First-principles data

WC gives a (110) slab of Sr₄Mg₅La (P4/mmm) (11.5 Å film) a work function φ of 1.59 eV.

r²SCAN predicts that a (100) slab of MgPt₂Al (I4/mmm) (6.1 Å film) has a work function φ of 4.39 eV.

HSE gives niobium-site titanium (Ti_Nb) in Nb₃S₄ (P6₃/m) (1 in 12) an electronic density of states near the Fermi level (within about 0.4 eV) of 0.233 states/eV per atom.

r²SCAN+SOC gives a (100) slab of NbPt₄Pd₂ (C2/m) (8.7 Å film) a work function φ of 4.82 eV.

r²SCAN predicts that Hf2ZrFe4Ge4 (C2/m) has a unit-cell parameter a of 7.785 Å, a b-axis length of 12.97 Å and a unit cell dimension c of 3.904 Å.

HSE gives GaAl₅P₄As₂ (P3m1) a computed maximum gap around the Fermi energy of 1.817 eV and a computed energy separation between the highest filled and lowest empty states of 1.817 eV.

DFT-LDA gives a (112̄0) slab of LiTaO₂ (P6₃/mmc) (5.8 Å film) an E_vac − E_CBM of 2.96 eV.

DFT-LDA gives Ge substituting for Sb in Cu3SbS4 (P-43m) (1 in 4) an electronic density of states near the Fermi level (within about 0.4 eV) of 0.423 states/eV per atom.

DFT-LDA predicts that oxygen-site phosphorus (P_O) (5-fold site) in paraelectric BaAl₂O₄ (1 in 24) has a net μ_spin per cell of 1 μB and a largest atomic spin magnetic moment of 0.745 μB.

HSE gives the (11-20) surface of LaSc2NO2 (P-3m1) (9.7 Å film) a work function φ of 2.47 eV.

MACE-MPA-0 (machine-learned potential) gives VRu₈ (I4/mmm) a mean atomic volume of 14.0 Å³ per atom.

rev-vdW-DF2 predicts that a (101̄0) slab of HP-LaPdSn (19.7 Å film) (remark: doubtful: it includes the strain energy of another functional's geometry) has a surface energy σ of 1.20 J m⁻².

GGA-PBEsol gives a (010) film of Tl₄InI₅ (about 10 Å thick, with Na for the outermost In) an E_vac − E_CBM of 3.06 eV.

GGA-PBEsol predicts that a neutral vacancy on the chromium sublattice (V_Cr) in SrCr₂As₂ (I4/mmm) (25-atom cell) (remark: not the ground state) has an electronic density of states near the Fermi level (within about 0.4 eV) of 0.833 states/eV per atom, a near-EF spin polarization of 10.32 %, a net μ_spin per cell of 17.25 μB and a largest atomic spin magnetic moment of 2.074 μB.

r²SCAN gives a (101̄1) slab of BaBi₂O₆ (P3̄1m) (7.4 Å film) an ionisation energy of 6.72 eV.

r²SCAN gives a neutral vacancy on the aluminum sublattice (V_Al) (site 6 of 8) in IrRh₂Al₈ (P1) (33-atom cell) an electronic density of states near the Fermi level (within about 0.4 eV) of 0.315 states/eV per atom.

HSE gives silicon-site aluminum (Al_Si) in LiInSi₂O₆ pyroxene (1 in 8) a computed maximum gap around the Fermi energy of 4.457 eV, a computed energy separation between the highest filled and lowest empty states of 0.858 eV, a net μ_spin per cell of 1 μB and a largest atomic spin magnetic moment of 0.642 μB.

GGA-PBEsol predicts that a (101̄0) slab of Y₃RuIn₃Ge₂ (P6̄2m) (18.8 Å film) has an electronic density of states near the Fermi level (within about 0.2 eV) of 0.539 states/eV per atom.

DFT-LDA gives P substituting for S in CsLaS2 (R-3m) (1 in 14) a net μ_spin per cell of 1 μB and a largest atomic spin magnetic moment of 0.725 μB.

r²SCAN+D3(BJ) predicts that SiGe3S8 (P1) has a crystal density of 2.906 g/cc, an average nearest-neighbour interatomic distance of 2.183 Å, a unit-cell parameter a of 5.942 Å, a b-axis length of 6.143 Å, a unit cell dimension c of 8.053 Å and a Si–neighbour distance averaged over the 4 closest atoms of 2.135 Å.

r²SCAN-L gives a (010) slab of Pt₅In (Cmmm) (6.0 Å film) (remark: doubtful: it includes the strain energy of another functional's geometry) a surface energy σ of 1.72 J m⁻².

HSE gives C40 TiSi2 (P6222) an electronic density of states near the Fermi level (within about 0.4 eV) of 0.320 states/eV per atom.

GGA-PBEsol predicts that VFeNiZn₃ (I4/mmm) (remark: doubtful) has an E_f of -0.03 eV atom⁻¹.

r²SCAN+rVV10 predicts that a neutral vacancy on the selenium sublattice (V_Se) (site 1 of 4) in HfSnPt₂Se₈ (C2/m) (24-atom cell) has an average outward displacement of the defect's nearest neighbors of 0.079 Å and a maximum host-atom displacement of 0.088 Å.

rVV10 predicts that ordered ZrS₁.₅Se₀.₅ (C2/m) has a bulk elastic modulus of 35 GPa.

HSE gives the (110) surface of Cs2InCrI6 (Fm-3m) (16.6 Å film) (remark: not the ground state) an ionisation energy of 6.03 eV.

HSE03 gives palladium-site indium (In_Pd) (site 1 of 4) in NbPd₉Ag₂ (P4/mmm) (1 in 18) an electronic density of states near the Fermi level (within about 0.4 eV) of 0.604 states/eV per atom.

WC predicts that selenium-site iodine (I_Se) in La₃BiSe₂ (P3̄m1) (1 in 8) has an electronic density of states near the Fermi level (within about 0.4 eV) of 0.538 states/eV per atom.

MS-PBEl gives a (100) slab of SrRu₂GeAs (I4mm) (6.3 Å film) (remark: doubtful: it includes the strain energy of another functional's geometry) a surface energy σ of 1.60 J m⁻².

r²SCAN+rVV10 gives a (110) slab of NaCdAs (F4̄3m) (13.8 Å film) a surface energy σ of 0.52 J m⁻².

GGA-PBEsol predicts that Pb substituting for Ag in chalcopyrite AgAlSe2 (I-42d) (1 in 10) has a computed maximum gap around the Fermi energy of 1.213 eV and a computed energy separation between the highest filled and lowest empty states of 0.000 eV. Measurements on undoped AgAlSe2 (chalcopyrite, I-42d) find a band gap of 2.55 eV.

EAM (force field) predicts that Fe4Pt3Ni (P4/mmm) has an isotropic shear modulus μ (Hill approximation) of 50.07 GPa, a polycrystalline Young's modulus (Hill) of 138.0 GPa, a stiffness matrix element C11 of 284.5 GPa, a stiffness matrix element C12 of 135.4 GPa, a stiffness matrix element C13 of 179.4 GPa and a stiffness matrix element C33 of 184.0 GPa.